Simulation summary

## free pair of neutral sodium and cobalt atoms, most stable electronic state found, E = 0 for the dissociated atoms
scalar-relativistic MP2 results
remark: not checked against measurements; less sure, as one determinant describes the pair poorly
interaction energy (0.3 Å apart): 2451.2 eV

## free pair of neutral germanium and silver atoms, most stable electronic state found, E = 0 for the dissociated atoms
scalar-relativistic LDA results
remark: not checked against measurements
interaction energy (0.7 Å apart): 691.3 eV
interaction energy (0.8 Å apart): 424.7 eV
interaction energy (0.9 Å apart): 266.7 eV
interaction energy (1 Å apart): 166.5 eV
interaction energy (1.1 Å apart): 102.3 eV
interaction energy (1.2 Å apart): 62.88 eV